Compound, Space group, Case, Theory, Remark, Result
amorphous In-Ga oxide (In:Ga = 2:1), -, "O atom (neighbours Ga at 1.86 Å (which has 3 O), In at 2.10 Å (5 O), In at 2.16 Å (5 O); 3.18 Å from the defect) at an O vacancy holding one H (charge 0; as H on metal; the missing O was bonded to 2 In and 1 Ga; nearest metals In at 1.9 Å, In at 2.0 Å, Ga at 2.7 Å, In at 3.4 Å and In at 3.6 Å)", LAK on r2SCAN geometries, a learned potential made the glass; it may ionize in a larger cell; this form is never the stable one in HSE06, integrated s spin density within the atom's PAW sphere 0.005 electrons; p-orbital spin population in the atom's PAW sphere 0.067 electrons
clean (110) facet of Mo, -, "reaction C2H5S* → C2H5* + S* at a full inhibitor layer of diethyl sulfide (bound by Et2S → C2H5S* + C2H5*; 2.6 per nm²), 1.54 nm² supercell", transition-state theory on optB88-vdW//r2SCAN+rVV10, "r2SCAN+rVV10 missed its lab check on layers' densities and losses; other bonds change too; the loss may only thin the layer; the product can fall back, so it assumes a further step that takes 1 s; the products may lie far above their lowest places; the reference surface relaxed to a lower form", "log10 of the site-normalised net rate (s⁻¹) at 150 °C, parallel reactions not considered 6.3; log10 of the site-normalised net rate (s⁻¹) at 250 °C, parallel reactions not considered 5.1; log10 of the site-normalised net rate (s⁻¹) at 350 °C, parallel reactions not considered 4.3; log10 of the site-normalised net rate (s⁻¹) at 450 °C, parallel reactions not considered 3.7"
GaN, P63mc, "wurtzite structure, under a constant hydrostatic tension of 2 GPa, in tension along [2-1-10], other stresses relaxed, stress and strain counted from the hydrostatic state", r2SCAN, -, interatomic distance of the most elongated Ga-N neighbor pair at 0% strain in tension 1.955 Å; interatomic distance of the most elongated Ga-N neighbor pair at 1% strain in tension 1.961 Å; interatomic distance of the most elongated Ga-N neighbor pair at 2.5% strain in tension 1.971 Å; interatomic distance of the most elongated Ga-N neighbor pair at 5% strain in tension 1.988 Å; interatomic distance of the most elongated Ga-N neighbor pair at 7.5% strain in tension 2.007 Å; interatomic distance of the most elongated Ga-N neighbor pair at 10% strain in tension 2.028 Å
Si2H6_ads + F_ads → SiH3SiH2_ads + HF_ads over PtSi(011) with Si termination (cell axes b < a < c), -, -, harmonic transition-state theory on optB88-vdW//rev-vdW-DF2, "the same calculation in rev-vdW-DF2 missed its lab check on barriers; only an estimate, as no saddle converged", "log10 k_fwd (s⁻¹ per site, unit coverages) at 200 °C -0.8; log10 k_fwd (s⁻¹ per site, unit coverages) at 300 °C 1.5; log10 k_fwd (s⁻¹ per site, unit coverages) at 400 °C 3.0; log10 of the reverse rate coefficient in s⁻¹ per surface site at 300 °C, for unit coverages of the reacting species 9.2"
amorphous In-Zn oxide (In:Zn = 1:1), -, "random O atom, defect-free", r2SCAN with half a core hole, such values missed their lab check; a learned potential made the glass, "centroid of the O K-edge X-ray absorption spectrum from 528 to 548 eV, broadened by 1 eV, aligned to the experimental peak of ZnO and averaged over the 10 O sites coordinated by 2 In and 2 Zn 538.63 eV; centroid of the O K-edge X-ray absorption spectrum from 528 to 548 eV, broadened by 1 eV, aligned to the experimental peak of ZnO and averaged over the 9 O sites coordinated by 3 In and 1 Zn 538.35 eV; spectral center of mass of the oxygen K-edge XAS within 528–548 eV, after 1 eV broadening and alignment to the measured ZnO peak, mean over the 4 oxygen sites 4-fold coordinated by indium 538.20 eV; centroid of the O K-edge X-ray absorption spectrum from 528 to 548 eV, broadened by 1 eV, aligned to the experimental peak of ZnO and averaged over the 4 O sites coordinated by 1 In and 3 Zn 538.62 eV"
diamond (C), -, "carbon interstitial (C_i), charge -1, spin 1/2, about C2v symmetry, nucleus: C with 4 C at 1.56 to 1.58 Å, 2.56 Å from the atom with the most spin, mean of 2 alike", r2SCAN on HSE06 geometries, -, spin density integrated over the atom's Voronoi cell 0.007 electrons
a-SiO2 (4.1 OH/nm²), -, "reaction O-H* + HfCp(NMe2)3 → O-Hf(C5H5)(NMe2)2* + HNMe2 (HfCp(NMe2)3 = (cyclopentadienyl)tris(dimethylamido)hafnium) at a full inhibitor layer of 1,2,4-triazole (bound by triazole + OH* → C2H2N3* + H2O; 3.4 per nm²), 1.45 nm² supercell", HSE06-D3(BJ)//r2SCAN+rVV10, not checked against measurements; a spectator ligand has slipped on or left its metal; one patch of a glass that a learned potential made; the slab has a lower form, "reaction energy with the products still adsorbed, referenced to the separated reactants 0.26 eV"
4-layer MoS2 slab with stacking order AbA-CaC-AbA-BcB, -, "site letters run upward through the stack, cations lowercase and anions uppercase", rev-vdW-DF2, not checked against measurements, "ΔV (electrostatic potential averaged over atomic sites, layer 2 − layer 1, counted from the bottom) 70.1 mV; ΔV (electrostatic potential averaged over atomic sites, layer 3 − layer 2, counted from the bottom) -61.9 mV; ΔV (electrostatic potential averaged over atomic sites, layer 4 − layer 3, counted from the bottom) -71.2 mV"
CCHCHCHCCHCHC* dissociation into CHCHCHC* and CCHCHC* on Rh(111), -, -, harmonic transition-state theory on optB88-vdW//rev-vdW-DF2, the same calculation in rev-vdW-DF2 missed its lab check on barriers, "log₁₀ of the forward rate constant kf (s⁻¹) at 200 °C -0.1; log₁₀ of the forward rate constant kf (s⁻¹) at 300 °C 2.3; log₁₀ of the forward rate constant kf (s⁻¹) at 400 °C 4.1; log10 of the reverse rate coefficient in s⁻¹ per surface site at 300 °C, for unit coverages of the reacting species 4.2"
amorphous InGaZnO4 of low density (5.24 g/cm³), -, "Zn atom (bonded to 4 O at 1.95 to 2.08 Å), defect-free, quenched sample 7", LAK on r2SCAN geometries, such values missed their lab check; a learned potential made the glass, ⁶⁷Zn NQCC (C_Q) 15.1 MHz
Li2Ta3N5, C2/m, "r2SCAN structure, axes b < c < a", PBEsol + Boltzmann transport with a constant relaxation time, the same calculation in r2SCAN missed its lab check on Hall coefficients for a constant mean free path; so anisotropic that a polycrystal's value can lie far from the mean, "295 K ordinary Hall coeff. (low field, avg. over directions, − for electrons, + for holes) -2.73 ×10⁻¹⁰ m³/C"
"H-transfer step from adsorbed CH3C(C)C(CH)(CH3)O to the Ru(0001) surface, CH3C(C)C(CH)(CH3)O* → CH3C(C)C(C)(CH3)O* + H*", -, -, harmonic transition-state theory on r2SCAN+rVV10//rev-vdW-DF2, the same calculation in rev-vdW-DF2 missed its lab check on barriers, "log₁₀ of the forward rate constant kf (s⁻¹) at 200 °C 11.7; log₁₀ of the forward rate constant kf (s⁻¹) at 300 °C 12.0; log₁₀ of the forward rate constant kf (s⁻¹) at 400 °C 12.2; log10 of the reverse rate coefficient in s⁻¹ per surface site at 300 °C, for unit coverages of the reacting species 7.1"
4H-CSi, -, "fluorine-for-carbon substitution (FC), at a hexagonal (h) C lattice site, total spin moment 1 μB in the 0 charge state and 0 μB in the -1 charge state, a metastable rather than ground state in the 0 charge state", HISS + one-dimensional multiphonon theory with HSE06 coupling, "such values missed their lab check badly, and real capture can be far faster", electron capture cross section by direct multiphonon emission at 300 K for the defect in charge state 0 2.6e-14 cm²
"Ce-substituted HfO2 (monoclinic, P21/c) with a Ce cation fraction of 6.25%", -, "zero stress, one Hf30Ce2O64 special quasirandom structure (SQS)", r2SCAN+rVV10, -, "Z*(Ce), mean 5.45 e; Z*(Hf), mean 5.17 e; Z*(O), mean -2.59 e"
amorphous In-Ga-Zn oxide (In:Ga:Zn = 1:1:2), -, "In atom (neighbours O at 2.01, 2.11, 2.20, 2.25 and 2.26 Å; nearest metal Zn at 2.96 Å; 2.32 Å from the defect) at an O vacancy (charge +1; the missing O was bonded to 1 In, 1 Ga and 2 Zn; nearest metals Zn at 1.7 Å, Zn at 2.0 Å, In at 2.3 Å, Ga at 2.9 Å and Ga at 3.7 Å)", HSE06 on r2SCAN geometries, not checked against measurements; a learned potential made the glass; this method's Ga and In couplings were 30 to 70% too small in two measured radicals; the isotropic part lacks core polarization; this form is never the stable one in HSE06, isotropic part of the ¹¹⁵In hyperfine tensor 107 MHz; principal ¹¹⁵In hyperfine coupling constant of least magnitude 88.0 MHz; principal hyperfine parameter Aii of ¹¹⁵In (second largest in magnitude) 93.0 MHz; strongest principal hyperfine coupling to the indium-115 nucleus 139 MHz
Sr2TiO4 in the Ruddlesden-Popper structure, -, "(001) film at -3% biaxial strain, space group Cmce", r2SCAN+rVV10, not checked against measurements, effective coordination number (ECN) of titanium 5.8; max. Ti displacement from ideal site 0.00 Å; max. O displacement from ideal site 0.17 Å
uncovered (110) face of tungsten, -, "surface W atom (bonded to 10 W, and to O of the adsorbate; level with the adsorbate-free surface's top heavy atom; one of 2 alike) beside reacted MoOCl4 (split into Cl2Mo (on W), O (on W) and 2 × Cl (on W)), θ = 0.88 nm⁻²", r2SCAN ΔSCF on r2SCAN+rVV10 geometries, "its lab check passed, but had no case like this; other products may be lower", "W 4f7/2 core-electron binding energy (CEBE) from EF on a scale anchored to one measured line 31.43 eV; W 4f7/2 core-level shift with respect to the substrate line 0.04 eV; W 4f7/2 core-level shift excluding final-state screening, relative to the same line of the substrate 0.20 eV; relaxation contribution to the W 4f7/2 chemical shift with respect to the substrate peak -0.16 eV"
free-standing (110) film of 8 cation layers cut from zinc blende (F-43m) ZnO, -, "indices defined for lattice constants 4.5, 4.5, 4.5 Å, nothing adsorbed", r2SCAN on r2SCAN+rVV10 geometries, not checked against measurements, E_surf (mean of both faces) 1.16 J m⁻²; energy relative to bulk wurtzite (P63mc) 281.1 meV per cation; energy of the crystal that it was cut from relative to the bulk wurtzite (P63mc) phase 17.6 meV per cation; absolute vacuum-level difference between the two surfaces 0.00 eV
the reaction Ir(EtCp)(chd)(g) + 9/2 CH3CH2OH(g) → Ir(s) + 9/2 CH3CHO(g) + 13/2 C2H4(g), -, "chd: 1,3-cyclohexadiene", CCSD(T) with measured sublimation enthalpies, -, "change in enthalpy on reaction, ΔH, at 298 K 4.94 eV"
BN, F-43m, "interstitial H, charge 0, spin 1/2, about C3v symmetry, nucleus: B with 4 N at 1.56 to 1.58 Å, 2.59 Å from the atom with the most spin, mean of 6 alike", DD-PBE0 on HSE06 geometries, -, isotropic ¹¹B hyperfine coupling constant 4.09 MHz; axial part b of the boron-11 hyperfine tensor (where A∥ = a + 2b) 0.94 MHz; ¹¹B quadrupolar coupling constant CQ -0.12 MHz; spin density integrated over the atom's Voronoi cell 0.008 electrons
gaseous InH(NH2)2, -, name: diamidohydridoindium, ωB97X-D3(BJ), -, Hirshfeld charge on In 0.60 e; charge from Hirshfeld population analysis on the lone H bound to the central In -0.13 e; Hirshfeld q(NH2) per ligand -0.24 e
gas-phase ion-pair dissociation e⁻ + NbOCl3 → NbCl3⁺ + O⁻ + e⁻, -, -, ωB97M-V//ωB97X-D3(BJ), not checked against measurements, thermodynamic threshold (T = 0 K) 13.93 eV
uncovered (0001) face of cobalt, -, "surface Co atom (bonded to H and 9 Co; level with the adsorbate-free surface's top heavy atom; one of 2 alike) beside reacted B2H6 (split into B2H5 (on Co) and H (on Co)), θ = 1.19 nm⁻²", r2SCAN ΔSCF on r2SCAN+rVV10 geometries, "its lab check passed, but had no case like this; other products may be lower; about the mean of a spin-split line", "Co 2p3/2 core-level shift with respect to the substrate line -0.04 eV; Co 2p3/2 core-level shift excluding final-state screening, relative to the same line of the substrate -0.06 eV; relaxation contribution to the Co 2p3/2 chemical shift with respect to the substrate peak 0.02 eV"
a-Al2O3 (7.2 OH/nm²), -, "reaction C3H9OSi* + H* → C3H10OSi at a full inhibitor layer of hexamethyldisilazane (bound by SiMe3(NHSiMe3) + H* → SiC3H9* + SiC3H11N; 2.7 per nm²), 1.11 nm² supercell", r2SCAN+rVV10, this method missed its lab check on layers' densities and losses; one patch of a glass that a learned potential made; the slab has a lower form, activation energy 0.47 eV; reaction energy to the adsorbed products 0.30 eV; reaction energy to the separated products 1.41 eV; energy required to desorb the gaseous product 1.11 eV